Crystal  Symmetry  System  Method  Result
SrYNO  P4/mmm  on the lattice of CaYNO  r²SCAN  calculated direct band gap 0.557 eV
Nb$_{3}$Mo$_{2}$WRu$_{3}$Ni$_{3}$  P-1, #2  -  HSE06  calculated electronic band gap 0.00 eV